Within r2SCAN, langasite-type Ba3Ga3TaSi2O14 is found to have a formation energy of -2.91 eV/atom.
tetragonal Sc5SiSe4 in I4/m, No. 87 was studied in r2SCAN with the coupling to phonons, where its Sommerfeld coefficient γ in r2SCAN, with any correction for spin-orbit coupling equals 15.66 mJ/(mol K²).
Within vdW-DF-cx, SiS2 in P21/c is found to have a formation energy of -0.67 eV/atom. When SiS2 (Ibam) is measured, the formation enthalpy is -0.8658 eV/atom (298 K).
Within HSE06, rhombohedral CdAlAsS in R3m, No. 160 is found to have a net magnetic moment of 0.00 μB/atom.